Computed values

Within r2SCAN, NbRhCu4 (space group F-43m) (remark: doubtful: the average over energy may be far from the value at the Fermi level itself, and can even change the other way) is found to have an electronic DOS in a window of about ±0.2 eV centered on the Fermi energy of 0.289 states/eV per atom.
SeV (space group #194) (+2% [0001] uniaxial strain) was studied in PBEsol (remark: not the ground state), where its electronic DOS in a window of about ±0.2 eV centered on the Fermi energy equals 1.062 states/eV per atom, its Fermi velocity averaged over the Fermi surface equals 2.262 10⁵ m/s, its spin polarization around the Fermi energy equals 46.14 %, its maximum atom-resolved spin moment equals 1.806 μ_B, its total energy per atom referenced to zero strain equals 1.527 meV per atom and its σ$_{uniaxial}$ (tensile > 0) equals 1.394 GPa.
Within r2SCAN+rVV10, SbSeH (space group P-1) is found to have an electronic DOS in a window of about ±0.2 eV centered on the Fermi energy of 0.261 states/eV per atom.
CoGa$_2$Rh$_3$ (space group #10) was studied in HISS, where its electronic DOS in a window of about ±0.2 eV centered on the Fermi energy equals 0.142 states/eV per atom, its spin polarization around the Fermi energy equals -14.87 % and its maximum atom-resolved spin moment equals 2.512 μ_B.
Within sX-LDA, BaCaAu2Ag2 (space group P-3m1) (at 8 GPa) is found to have an electronic DOS in a window of about ±0.2 eV centered on the Fermi energy of 0.273 states/eV per atom.
HfN$_4$NbTi$_2$ (space group #25) (in the HfZr$_2$NbN$_4$ lattice) was studied in r2SCAN, where its electronic DOS in a window of about ±0.2 eV centered on the Fermi energy equals 0.488 states/eV per atom.
AlHfSe (space group #129) was studied in optB86b-vdW, where its electronic DOS in a window of about ±0.2 eV centered on the Fermi energy equals 0.434 states/eV per atom.
Ni$_3$PdSi$_4$ (space group #38) (biaxial ε$_∥$ = +1%, (100) plane) was studied in r2SCAN, where its electronic DOS in a window of about ±0.2 eV centered on the Fermi energy equals 0.262 states/eV per atom, its total energy per atom referenced to zero strain equals 1.653 meV per atom and its avg. in-plane stress (+ = tension) equals 1.894 GPa.
Within r2SCAN+SOC, Bi$_4$HgPb$_2$Zn (space group #82) (in the HgZnSn$_2$Bi$_4$ lattice) is found to have an electronic DOS in a window of about ±0.2 eV centered on the Fermi energy of 0.167 states/eV per atom.
CSi$_7$ (space group #115) was studied in LDA, where its electronic DOS in a window of about ±0.2 eV centered on the Fermi energy equals 0.058 states/eV per atom.
Within HSE03, Cu$_3$Sc$_2$Ti (space group #65) (in the Sc$_2$TiPd$_3$ lattice) is found to have an electronic DOS in a window of about ±0.2 eV centered on the Fermi energy of 0.564 states/eV per atom, a spin polarization around the Fermi energy of -7.39 % and a maximum atom-resolved spin moment of 1.406 μ_B.
Within LDA, Pt$_2$Si (space group #129) (remark: doubtful: the average over energy may be far from the value at the Fermi level itself, and can even change the other way) is found to have an electronic DOS in a window of about ±0.2 eV centered on the Fermi energy of 0.237 states/eV per atom.
Co2PdSn4 (space group R-3m) (+2.25% biaxial strain in the (0001) plane) was studied in r2SCAN, where its electronic DOS in a window of about ±0.2 eV centered on the Fermi energy equals 0.637 states/eV per atom, its total energy per atom referenced to zero strain equals 10.90 meV per atom and its avg. in-plane stress (+ = tension) equals 3.968 GPa.
Al$_3$Zr$_2$ (space group #83) was studied in r2SCAN, where its electronic DOS in a window of about ±0.2 eV centered on the Fermi energy equals 0.483 states/eV per atom.
Within LDA, Sn3Cu2In (space group P-6m2) is found to have an electronic DOS in a window of about ±0.2 eV centered on the Fermi energy of 0.402 states/eV per atom.
Within rev-vdW-DF2, ScNiSn (space group F-43m) is found to have an electronic DOS in a window of about ±0.2 eV centered on the Fermi energy of 1.085 states/eV per atom, a Fermi velocity averaged over the Fermi surface of 2.785 10⁵ m/s, a Voigt–Reuss–Hill shear modulus of 42.04 GPa, a Hill Young's modulus E$_H$ of 110.6 GPa, a C$_{11}$ of 177.1 GPa and a C$_{12}$ of 61.11 GPa.
Within HSE06, F$_6$InZn (space group #148) (sheared by +1.8% between the [0001] and [1-100] axes) is found to have an electronic DOS in a window of about ±0.2 eV centered on the Fermi energy of 0.365 states/eV per atom, a total energy per atom referenced to zero strain of 0.417 meV per atom and a τ of 0.555 GPa.
Within HSE06, ScIrCoGa (space group F-43m) is found to have an electronic DOS in a window of about ±0.2 eV centered on the Fermi energy of 0.088 states/eV per atom, a Voigt–Reuss–Hill shear modulus of 110.4 GPa, a Hill Young's modulus E$_H$ of 276.7 GPa, a C$_{11}$ of 310.0 GPa, a C$_{12}$ of 125.7 GPa and a C$_{44}$ of 124.5 GPa.
Within r2SCAN+rVV10, Al4N3P (space group P3m1) (at 3 GPa) is found to have an electronic DOS in a window of about ±0.2 eV centered on the Fermi energy of 0.036 states/eV per atom.
Within r2SCAN, B$_4$Sc$_3$ (space group #71) is found to have an electronic DOS in a window of about ±0.2 eV centered on the Fermi energy of 0.525 states/eV per atom.
Al$_3$As$_3$BSb (space group #156) was studied in SCAN, where its electronic DOS in a window of about ±0.2 eV centered on the Fermi energy equals 0.065 states/eV per atom.
Within optB88-vdW, CaRhN (space group P4/mmm) is found to have an electronic DOS in a window of about ±0.2 eV centered on the Fermi energy of 0.498 states/eV per atom, a Fermi velocity averaged over the Fermi surface of 6.029 10⁵ m/s, a Voigt–Reuss–Hill shear modulus of 45.95 GPa, a Hill Young's modulus E$_H$ of 121.2 GPa, a C$_{11}$ of 101.7 GPa and a C$_{12}$ of 83.82 GPa.
Within PBEsol, AlNi$_2$Ta (space group #225) (in the HfNi$_2$Al lattice) is found to have an electronic DOS in a window of about ±0.2 eV centered on the Fermi energy of 0.618 states/eV per atom, a Fermi velocity averaged over the Fermi surface of 3.406 10⁵ m/s, a maximum atom-resolved spin moment of 0.000 μ_B, a direction-averaged ω$_p$ of 4.004 eV and a ⟨ρλ⟩ (orientational average) of 12.25 10⁻¹⁶ Ω m².
Within SOGGA, Au$_2$InPd$_3$ (space group #187) is found to have an electronic DOS in a window of about ±0.2 eV centered on the Fermi energy of 1.199 states/eV per atom.
N$_4$NbTi$_3$ (space group #139) was studied in mBEEF, where its electronic DOS in a window of about ±0.2 eV centered on the Fermi energy equals 0.434 states/eV per atom.
Within SG4, HfIr$_2$La (space group #123) is found to have an electronic DOS in a window of about ±0.2 eV centered on the Fermi energy of 0.801 states/eV per atom, a Fermi velocity averaged over the Fermi surface of 3.500 10⁵ m/s, a Voigt–Reuss–Hill shear modulus of 47.98 GPa, a Hill Young's modulus E$_H$ of 130.6 GPa, a C$_{11}$ of 197.2 GPa and a C$_{12}$ of 118.3 GPa.
Ge$_2$SiSn (space group #6) was studied in OFR2, where its electronic DOS in a window of about ±0.2 eV centered on the Fermi energy equals 0.025 states/eV per atom.
Within LDA, Ta2Ru (space group P4/mmm) is found to have an electronic DOS in a window of about ±0.2 eV centered on the Fermi energy of 0.836 states/eV per atom.
C$_3$Mo$_2$TiZr$_3$ (space group #156) was studied in PBEsol, where its electronic DOS in a window of about ±0.2 eV centered on the Fermi energy equals 1.006 states/eV per atom.
Within PBEsol, LaNiP (space group I41md) (on the lattice of LaNiAs) is found to have an electronic DOS in a window of about ±0.2 eV centered on the Fermi energy of 0.531 states/eV per atom.
Within r2SCAN, Nb$_2$Rh (space group #140) is found to have an electronic DOS in a window of about ±0.2 eV centered on the Fermi energy of 0.778 states/eV per atom, a direction-averaged ω$_p$ of 3.349 eV, a ħω_p,ab of 3.366 eV, an intraband plasma energy for polarisation parallel to the c axis of 3.316 eV, a ⟨ρλ⟩ (orientational average) of 14.71 10⁻¹⁶ Ω m² and an in-plane ρ$_0$ × λ (⊥ c) of 14.72 10⁻¹⁶ Ω m².
Ga$_4$NP$_2$Sb (space group #115) was studied in LDA, where its electronic DOS in a window of about ±0.2 eV centered on the Fermi energy equals 0.114 states/eV per atom.